Computed values

Compound	Space group	System	Theory	Incompressibility [GPa]
Ti2ScN	R-3m	lattice parameters set to Ti2GaN values	DFT-r2SCAN	190
Y2ScGaN4	C2/m	-	DFT-PBEsol	179